compound & symmetry & case & theory & average displacement of first-nearest-neighbor atoms away from the defect site [Å] & maximum change in position of a host atom [Å] \\
\hline
skippenite (Bi2Se2Te) & R-3m, #166 & neutral Se vacancy, 35-atom supercell & r²SCAN+D3(BJ) & -0.111 & 0.133 \\
ordered In0.5Ga0.375Al0.125N & P3m1, #156 & neutral In-on-Ga antisite defect (site 3 of 3), 48-atom supercell & r²SCAN & 0.158 & 0.160 \\
anticotunnite sodium sulphide & - & neutral Na vacancy (4-fold site), 24-atom supercell & GGA-PBEsol & 0.091 & 0.322 \\
InAg4Y & F-43m, #216 & neutral In vacancy, 24-atom supercell & DFT-LDA & -0.031 & 0.160 \\
Ti2HfN3 & P2/m, #10 & neutral Ti vacancy (site 1 of 3), 24-atom supercell & GGA-PBE & 0.107 & 0.131 \\
FeSi-type ruthenium monosilicide & P2_13, #198 & neutral Si-on-Ru antisite defect, 32-atom supercell & GGA-PBE & -0.005 & 0.202 \\
Mg2SnSiN4 & I-4 & neutral Mg vacancy (site 2 of 2), 32-atom cell & GGA-PBE & 0.202 & 0.204 \\
YSc2InN4 & R3m & neutral Y vacancy, 32-atom cell & GGA-PBE & 0.135 & 0.158 \\
Zr2Hf2CN3 & R-3m, #166 & neutral Zr vacancy, 32-atom supercell & r²SCAN & 0.100 & 0.109 \\
Cd2SSe & P3m1 & neutral Cd vacancy (next to 3 S and 1 Se), 32-atom cell & r²SCAN & -0.087 & 0.285 \\
PdPtSi & I-4m2, #119 & neutral Pd vacancy, 24-atom supercell & r²SCAN & -0.101 & 0.102 \\
GaIn2As3 & I-4m2, #119 & neutral As vacancy (next to 2 Ga and 2 In), 30-atom supercell & DFT-LDA & -0.250 & 0.612 \\
rhombohedral germanium monoselenide & - & neutral Se vacancy, 32-atom supercell & GGA-PBEsol & -0.199 & 0.835 \\
ordered In0.5Ga0.5P0.75As0.25 & Pmm2, #25 & neutral As vacancy, 32-atom supercell & GGA-PBEsol & -0.190 & 0.542 \\
ordered In0.25Ga0.25Al0.5N & P-42m, #111 & neutral In vacancy, 32-atom supercell & r²SCAN & 0.038 & 0.048 \\
Ga3Nb2Hf3 & P6_3/mcm, #193 & neutral Hf-on-Nb antisite defect, 32-atom supercell & DFT-LDA & 0.026 & 0.034 \\
WSeTe & Cm, #8 & neutral W vacancy (next to 2 Se and 4 Te), 24-atom supercell & rVV10 & 0.025 & 0.392 \\
ordered Ta0.75Nb0.25S2 & C2/m, #12 & neutral Nb-on-Ta antisite defect (site 1 of 2), 24-atom supercell & PBE+D3(BJ) & 0.008 & 0.009 \\
ordered Zr0.5Ti0.5Se1.5Te0.5 & Pm, #6 & neutral Zr-on-Ti antisite defect, 24-atom supercell & PBE+D3(BJ) & 0.093 & 0.104 \\
In3P2As & P3m1, #156 & neutral In vacancy (site 4 of 6), 36-atom supercell & DFT-LDA & -0.337 & 0.607 \\
GeSi2N4 & Cc, #9 & neutral N vacancy (site 3 of 4), 28-atom supercell & GGA-PBE & -0.023 & 0.158 \\
Bi2Ti4O11 & C2/m & neutral Bi vacancy, 34-atom cell & GGA-PBE & 0.298 & 0.632 \\
SrGa2 & P6/mmm & neutral Sr vacancy, 24-atom cell & r²SCAN & -0.008 & 0.010 \\
MoSeTe & P-6m2, #187 & neutral Te-on-Mo antisite defect (next to 6 Se), 24-atom supercell & rev-vdW-DF2 & 0.151 & 0.185 \\
SnSi5C6 & Cm & neutral C vacancy (site 3 of 6), 36-atom cell & r²SCAN & -0.037 & 0.343 \\
Pt4ScCa & F-43m, #216 & neutral Ca-on-Sc antisite defect, 24-atom supercell & GGA-PBEsol & 0.030 & 0.046 \\
Al2AsBi & P3m1, #156 & neutral Al vacancy (next to 1 As and 3 Bi), 36-atom supercell & GGA-PBE & -0.357 & 0.405 \\
TlNa4Cl4Br & R-3m, #166 & neutral Tl-on-Cl antisite defect (next to 3 Na and 3 Tl), 30-atom supercell & GGA-PBEsol & 0.474 & 0.887 \\
InTaScC & P-6m2, #187 & neutral Sc vacancy, 32-atom supercell & GGA-PBEsol & 0.085 & 0.088 \\
Al2Ti & Cmcm, #63 & neutral Ti vacancy, 36-atom supercell & GGA-PBEsol & -0.020 & 0.150 \\
CuNbZrLi & Pmm2, #25 & neutral Nb-on-Li antisite defect (next to 2 Cu, 2 Li, 6 Nb and 1 Zr), 32-atom supercell & GGA-PBE & 0.043 & 0.274 \\
calcium magnesium silicide (CaMgSi) & Pnma, #62 & neutral Mg-on-Si antisite defect, 24-atom supercell & GGA-PBEsol & 0.103 & 0.121 \\